β-Si3N4(0001) with 6.0 NH2 and 6.0 NH per nm², band of the wag of NH2 bonded to Hf and Si (mixed with the twist of NH2 bonded to Hf and Si; the highest in wavenumber of 4 such; one mode per cell) at the reacting site after the step N-H* + HfI4 → N-HfI3* + HI, 1.5 nm² cell by r2SCAN+rVV10 (remark: not checked against measurements; the product may have lower forms) -> infrared intensity I⊥ (per cell, field perpendicular to the surface plane) 48 km/mol
low-cristobalite SiO2(101) (single-silanol coverage: 4.9 nm⁻²), band of the C-C stretch of CH bonded to two C and Zr (mixed with the bend of CH bonded to two C and Zr; the higher in wavenumber of 2 such; 2 modes per cell) at the reacting site after the step O-SiMe3* + ZrCp(NMe2)3 → O-Zr(C5H5)(NMe2)2* + SiMe3(NMe2) (earlier: SiMe3(NMe2) binds at O-H and loses NMe2 as HNMe2), supercell cross-section 1.6 nm² by r2SCAN+rVV10 (remark: not checked against measurements; the product may have lower forms) -> infrared intensity I⊥ (per cell, field perpendicular to the surface plane) 0.1 km/mol
Si(110) surface with all other sites capped by H, band of the Ge-Si stretch of SiH3 bonded to Ge (one mode per cell) at the reacting site after the step SiH4(g) → SiH3* + H* (at two bonded surface atoms (bare Ge and bare Ge)), supercell cross-section 1.3 nm² by DFT (PBEsol) (remark: not checked against measurements; the product may have lower forms; rough, from few k-points) -> IR intensity per cell summed over both in-plane directions 0.3 km/mol
AlN(10-10) with 1 ML NH2 atop surface Al and 1 ML H atop surface N (one per site), band of the N-H stretch of weakly hydrogen-bonded NH bonded to three Al (one mode per cell) at the reacting site before the step N-H* + MoO2Cl2 → N-MoO2Cl* + HCl, supercell cross-section 0.9 nm² by r2SCAN+rVV10 (remark: not checked against measurements) -> infrared intensity I⊥ (per cell, field perpendicular to the surface plane) 16 km/mol
aminated monoclinic HfO2(001) with 3.8 bridging NH2 and 3.8 bridging OH per nm², band of the bend of OH bonded to two Hf (the lower in wavenumber of 2 such; 3 modes per cell) at the reacting site before the step N-H* + HfCl4 → N-HfCl3* + HCl, supercell cross-section 1.1 nm² by DFT (PBEsol) (remark: not checked against measurements) -> infrared intensity I⊥ (per cell, field perpendicular to the surface plane) 39 km/mol
bare Ir(111), band of the rock of CH2 bonded to C and Zn (mixed with the rock of CH3 bonded to C; one mode per cell) at the reacting site after the step ZnEt2 → ZnEt* + Et*, 1.0 nm² cell by rev-vdW-DF2 (remark: not checked against measurements; the product may have lower forms) -> infrared intensity I⊥ (per cell, field perpendicular to the surface plane) 0.2 km/mol